Computed values

Calculations on orthorhombic La4PdAg3 [Pmm2, No. 25] (+1.5% equibiaxial strain in (001)) with HSE yield an electronic density of states near the Fermi level (within about 0.2 eV) of 0.734 states/eV per atom, a total energy per atom referenced to zero strain of 2.008 meV/atom and an avg. in-plane stress (+ = tension) of 0.756 GPa. With v2-sregTM, we obtain for monoclinic ordered Al0.5Ga0.5N [P2_1/m, No. 11] an electronic density of states near the Fermi level (within about 0.2 eV) of 0.210 states/eV per atom. Calculations on SnMoSe3Te [Pm] with LDA yield an electronic density of states near the Fermi level (within about 0.2 eV) of 0.588 states/eV per atom. With AM05, we obtain for A15 Cr3Si an electronic density of states near the Fermi level (within about 0.2 eV) of 0.680 states/eV per atom.